First-principles data

[DFT-r2SCAN] nitrogen substituting for oxygen in amorphous indium gallium zinc oxide (In:Ga:Zn = 1:3:2) (remark: a learned potential made the glass; not checked against measurements, and a related check on crystals missed; a single hole may be bound too weakly): σ[ε(+1/0)], site-to-site = 0.40 eV, σ[ε(0/-1)], site-to-site = 0.25 eV, width (standard deviation) of the distribution over sites of VBM-referenced (+1/0) transition levels = 0.40 eV, width (standard deviation) of the distribution over sites of VBM-referenced (0/-1) transition levels = 0.26 eV
[RPBE on r²SCAN geometries] TaSi2 in P6_222, Co diffusion via vacancies, occupying the Ta lattice site, associated with a missing Ta atom (remark: not checked against measurements; an upper bound; a lower path may be missing; activation energies built on it missed their lab check): activation energy for migration in the [001] direction = 4.99 eV, upper limit on the migration energy for diffusion in all three dimensions = 5.22 eV, highest saddle-point energy for solute jumps, relative to the most stable solute–vacancy pair = 2.82 eV
[harmonic transition-state theory on r²SCAN+rVV10//rev-vdW-DF2] elementary step RhCl(PF3)2* + Si* → Rh(PF3)2* + SiCl* on Rh(211) (remark: the same calculation in rev-vdW-DF2 missed its lab check on barriers; a bond is so stretched that an adsorbate may be little more than its pieces; the barrier may be far too high, as the path may not begin at the reactant's lowest pose; only an estimate, as no saddle converged; the slab's lower magnetic state isn't used; further bonds break past the saddle): common logarithm of the rate constant of the forward reaction in s⁻¹ per site, at 200 °C and unit coverages = -1.5, common logarithm of the rate constant of the forward reaction in s⁻¹ per site, at 300 °C and unit coverages = 0.9, common logarithm of the rate constant of the forward reaction in s⁻¹ per site, at 400 °C and unit coverages = 2.6
[HSE06 on r²SCAN+rVV10 geometries] a vacancy of O at the 180° domain wall on (100) in polar orthorhombic (Pca21) HfO2, with the tetragonal pattern kept and the polar layers in register, charge 0, defect at (0.25, 0.75, 0.25) of the non-polar parent's cell, 3-fold O site, one defect per 51 Å² of wall, wall moving with oxygen staying in its cation tetrahedron (remark: not checked against measurements; depends on the cell's width): DW migration barrier, defect-free, same wall area = 0.337 eV
[r²SCAN on r²SCAN+rVV10 geometries] Ru(0001)-p(2×2)-O (θ = 1/4, hcp sites), surface Ru atom (bonded to O and 9 Ru, and to Cl of the adsorbate; 1.1 Å below the adsorbate-free surface's top heavy atom; one of 2 alike) beside reacted SnCl4 (split into Cl3Sn (on O and Ru) and Cl (on Ru)), surface concentration Γ = 0.99 nm⁻² (remark: other products may be lower): net Bader charge of the ruthenium atom in the ground state = 0.35 e, Bader charge of Ru with the core hole (hole charge included) = 0.02 e
[PBE0-D3(BJ)//ωB97X-D3(BJ)] the gas-phase dissociation BFI → BF + I (remark: not checked against measurements): bond dissociation energy D_0 = 1.62 eV
[r²SCAN on HSE06 geometries] β-Si3N4, N self-interstitial, charge -2, spin 1/2, about C1 symmetry, nucleus: Si with 5 N at 1.76 to 1.86 Å, 1.76 Å from the atom with the most spin (remark: this charge is never the stable one; the isotropic part lacks core polarization): A_iso(²⁹Si) = 26.9 MHz, ²⁹Si dipolar hyperfine coupling T (A∥ = a_iso + 2T) = -0.67 MHz
[HSE06 on r²SCAN geometries] In-Zn-O in the amorphous phase (In:Zn at. ratio 1:1), O atom (bonded to 2 In and 2 Zn; 3.79 Å from the defect) at interstitial H (charge -1; as H on metal; nearest metals Zn at 1.7 Å, Zn at 1.8 Å, In at 2.8 Å, Zn at 2.9 Å and Zn at 3.1 Å) (remark: such values missed their lab check; a learned potential made the glass; usually not the lowest form at this charge): NQCC C_Q for ¹⁷O = -3.35 MHz
[PBEsol + transition-state theory with r²SCAN vibrations] Al4Ca in I4/mmm, Ca self-interstitial (remark: the same calculation in r2SCAN missed its lab check on diffusion in compounds; a lower path may exist): log10 D_defect (cm²/s) at 300 °C, in-plane (⊥ c) = -10.8
[r²SCAN on HSE06 geometries] low quartz (SiO2), defect pair of B on the Si site and the H interstitial, charge +1, spin 1/2, about C1 symmetry, nucleus: H with 1 O at 0.98 Å, part of the defect, 2.92 Å from the atom with the most spin (remark: HSE06, which gave the structure, may spread the hole too far): ¹H Fermi contact coupling = 0.08 MHz, ¹H anisotropic hyperfine constant b (A∥ = a + 2b) = 2.21 MHz, Voronoi spin population of the atom = -0.001 electrons
[rev-vdW-DF2] reaction SiHCl3* → SiHCl2* + Cl* on Ru/Si-terminated CsCl-type RuSi(110) (remark: this method missed its lab check; it probably has a faster way to split; DFT didn't follow the whole path): transition-state energy relative to the adsorbed reactant = 0.62 eV, TS energy vs. gas-phase reactant = 0.23 eV
[r²SCAN+rVV10//rev-vdW-DF2] reaction Mo((CH3)3CN)2(N(CH3)2)2* → Mo((CH3)3CN)2(N(CH3)2)* + N(CH3)2* on Mo(110) precovered with 3.4 N(CH3)2 per nm², lateral cell area: 1.75 nm² (remark: the same calculation in rev-vdW-DF2 missed its lab check on clean surfaces' barriers; it binds differently on the clean surface): transition-state energy relative to that on the clean surface, both referenced to the gas phase = 4.13 eV
[r²SCAN ΔSCF on r²SCAN+rVV10 geometries] pristine CoSi2(111) terminated by a complete Si–Co–Si triple layer, surface Si atom (bonded to 3 Co and 3 Si, and to F of the adsorbate; 0.1 Å below the adsorbate-free surface's top heavy atom) beside adsorbed atomic F, surface concentration Γ = 0.91 nm⁻² (remark: its lab check passed, but had no case like this): binding energy Eb of the silicon 2p3/2 level with respect to the Fermi energy after calibration to one experimental line = 99.74 eV, EB(Si 2p3/2) − EB(substrate Si 2p3/2) = 0.35 eV, initial-state contribution to the Si 2p3/2 core-level shift relative to the substrate peak = 0.22 eV, final-state contribution to the Si 2p3/2 core-level shift relative to the substrate peak = 0.13 eV
[DFT-HSE06] wurtzite Zn0.67Mg0.33O with Li on 4.17% of the cation sites and compensating vacancies on 2.08% of the O sites, stress-free, one quasi-random Zn30Mg16Li2O47 cell (remark: not checked against measurements): c-axis longitudinal speed of sound under open-circuit conditions = 6.70 km s⁻¹
[LC-ωPBE-D3(BJ)/SMD//B3LYP-D4] aqueous cleavage of the Si-Si bond of SiH(OH)-SiH2 in the ring SiH(OH)(SiH2)3 (a cluster model of amorphous silicon) by water, microsolvated by 3 additional waters, in pure water, direct adduct-free channel (remark: this method missed its lab check): Δ‡G at 25 °C (greatest increase from the reactants or any preceding local minimum) = 76.4 kJ mol⁻¹, log10 of the per-bond transition state theory rate in s⁻¹ at 25 °C in pure H2O = -0.6
[HSE06+rVV10 on r²SCAN+rVV10 geometries] single Ni adatom on free-standing pristine monolayer 1H-WSe2 under 4% biaxial tensile strain, adatom at its adsorption site, supercell with 81 sheet atoms: absolute HOMO level on the vacuum scale, atom side = -5.65 eV, E_LUMO vs. vacuum level on the side with the atom = -4.17 eV
[PBEsol on HSE06 geometries] hexagonal La2O3, defect pair of N on the O site and a La vacancy, charge +1, spin 1/2, on the O site with 4 La at a mean 2.39 Å, about C1 symmetry, nucleus: N with 2 O at 1.36 to 1.37 Å and 3 La at 2.96 to 3.26 Å, part of the defect and with the most spin: isotropic hyperfine parameter A_iso of ¹⁴N = 24.4 MHz, ¹⁴N anisotropic hyperfine constant b (A∥ = a + 2b) = 34.3 MHz, CQ(¹⁴N) = 4.76 MHz, Voronoi spin population of the atom = 0.590 electrons
[rev-vdW-DF2] Pt in place of one Si atom in the top plane of the Si-terminated MnP-type RhSi(011) surface, axes chosen so that b < a < c: perpendicular height of platinum measured from the outermost atoms of the clean surface = 0.47 Å, displacement Δr of Pt from its nominal lattice site = 0.54 Å, minimum Pt–Si interatomic distance = 2.44 Å, minimum Pt–Rh interatomic distance = 2.59 Å, net charge on platinum (Bader partitioning) = -0.47 e, Δr_max (host atoms) = 0.20 Å
[binary-encounter-Bethe (BEB) theory on Hartree-Fock orbitals with an ωB97M-V threshold] gaseous AlCl3(SMe2), name: trichloro(dimethyl sulfide)aluminium (remark: not checked against measurements): maximum total ionisation cross section by electron impact = 20.3 Å², incident electron energy at maximum ionization cross section = 70 eV
[DFT-PBEsol] 2-atom W cluster on the TiN(111) surface terminated with a monolayer of NH substituting for the next N layer, without surface reaction (remark: the same calculation in r2SCAN+rVV10 missed its lab check; rests on an intact structure that is metastable against reacting with the surface; an idealized termination): energy of the heaped or upright form less the flat-lying form = 1.79 eV
[CCSD(T)//ωB97X-D3(BJ)] gas-phase dissociative electron attachment e⁻ + B(allyl)Cl2 → B(allyl)Cl + Cl⁻ (remark: not checked against measurements): thermochemical reaction threshold ΔE(0 K) = 1.08 eV
[DFT-HSE06] Si, defect pair of substitutional Sb and a Si self-interstitial, charge 0, spin 1/2, about Cs symmetry, nucleus: Si with 4 Si at 2.33 to 2.40 Å, 3.21 Å from the atom with the most spin, mean of 2 alike (remark: the isotropic part lacks core polarization): smallest-magnitude principal value of the ²⁹Si hyperfine tensor = -21.7 MHz, ²⁹Si A-tensor principal component of second-largest magnitude = -23.0 MHz, ²⁹Si A-tensor eigenvalue of greatest magnitude = -25.7 MHz
[HSE06 on r²SCAN geometries] BAs in F-43m, ISF lying in the (111) plane, 3% compressive strain normal to the plane, including the work done against the constant normal stress, periodic repeat of 46 Å (remark: not checked against measurements; a shift away from the gap comes only from the repetition): calculated narrowing of the energy gap Eg = -0.032 eV, valence band edge shift with respect to the perfect crystal = -0.020 eV, conduction-band-edge shift with respect to the defect-free crystal, ΔE_CBM = 0.012 eV
[ωB97M-V//ωB97X-D3(BJ)] gas-phase dissociation Mo(iPr)Cl5 → MoCl5 + iPr (remark: not checked against measurements): bond dissociation energy D_0 = 0.45 eV
[DFT-r2SCAN] amorphous 2:1:3 indium-gallium-zinc oxide, O atom (bonded to 2 In and 1 Ga; 3.67 Å from the defect) at interstitial H (charge +1; as a hydroxyl; nearest metals In at 2.3 Å, Zn at 2.5 Å, In at 2.6 Å, Zn at 3.0 Å and In at 3.1 Å) (remark: not checked against measurements; a learned potential made the glass; without the cell's charged background, about 0.2 eV higher per unit of positive charge; with the core hole its sign may differ): O 1s BE shift (initial state only) vs. mean O BE of the defect-free film = -0.42 eV, initial-state chemical shift of the O 1s XPS binding energy from the same atom's defect-free value = 0.00 eV
[r²SCAN+rVV10] Mo_6 cluster on the bare WC(0001) surface with W as the outermost layer, most stable isomer not lying flat on the surface: r_min(Mo-Mo) within the cluster = 2.26 Å, min. distance to a surface tungsten atom = 2.50 Å, cluster charge by Bader (QTAIM) partitioning = -0.34 e, total Hirshfeld spin moment of the cluster = 0.0 μB, E_adh, frozen free-cluster reference (positive = bound) = 18.19 eV
[harmonic transition-state theory on RPBE//rev-vdW-DF2] the reaction Al(N(CH3)2)3F* → Al(N(CH3)2)3* + F* on Al-terminated Al3Ta(110): log₁₀ of the forward rate constant kf (s⁻¹) at 200 °C = 9.9, log₁₀ of the forward rate constant kf (s⁻¹) at 300 °C = 10.7, log₁₀ of the forward rate constant kf (s⁻¹) at 400 °C = 11.2, base-10 logarithm of the per-site reverse rate constant in s⁻¹ at 300 °C and unit coverages = 6.8
[ωB97M-V//ωB97X-D3(BJ)] the gas-phase dissociation SnF2(OH)⁻ → SnF(OH)⁻ + F (remark: not checked against measurements): energy change on dissociation at 0 K = 5.67 eV
[RPBE on rescaled rev-vdW-DF2 geometries] one As atom filling a single Ni vacancy 2.1 Å beneath the Al/Ni-terminated (110) facet of NiAl (remark: the same calculation in rev-vdW-DF2 missed its lab check on pure metals; metastable, as a structure with a displaced host atom lies lower): As_Ni defect formation energy with chemical potentials from gas-phase AsH3 minus 3/2 H2 for As and the ferromagnetic elemental solid for Ni = 1.67 eV, segregation energy E_seg with respect to the same type of site at a depth of 4.2 Å (negative if this site is favoured) = -0.58 eV
[HISS + one-dimensional multiphonon theory with HSE06 coupling] 4H-SiC in P63mc, interstitial Fe, net spin 3 μB at charge +1 and 2 μB at charge 0, in a metastable form at charge 0 (remark: other routes probably dominate; depends on where the coupling is taken; such values missed their lab check badly, and real capture can be far faster): electron capture cross-section σn at room temperature via direct multiphonon emission, defect charge q = +1 before capture = 1.1e-18 cm²
[harmonic transition-state theory on optB88-vdW//rev-vdW-DF2] acac* → CH3C(O)CHC(CH2)O* + H* step on the Al/Sc-terminated (111) facet of Al3Sc, acac: acetylacetonate (remark: the same calculation in rev-vdW-DF2 missed its lab check on barriers): log₁₀ of the forward rate constant kf (s⁻¹) at 200 °C = 5.5, log₁₀ of the forward rate constant kf (s⁻¹) at 300 °C = 6.7, log₁₀ of the forward rate constant kf (s⁻¹) at 400 °C = 7.5, base-10 logarithm of the per-site reverse rate constant in s⁻¹ at 300 °C and unit coverages = 5.0
[DFT-r2SCAN] In-Zn-O in the amorphous phase (In:Zn at. ratio 1:2), O atom (bonded to 3 In and 1 Zn; 2.45 Å from the defect) at interstitial H (charge -1; as H on metal; nearest metals Zn at 1.6 Å, In at 2.3 Å, In at 2.5 Å, Zn at 2.8 Å and In at 3.1 Å) (remark: not checked against measurements; a learned potential made the glass; the structure isn't a minimum in HSE06; usually not the lowest form at this charge; includes a lasting rearrangement of the glass; without the cell's charged background, about 0.2 eV higher per unit of positive charge; with the core hole its sign may differ): O 1s BE shift (initial state only) vs. mean O BE of the defect-free film = -0.42 eV, initial-state chemical shift of the O 1s XPS binding energy from the same atom's defect-free value = -0.45 eV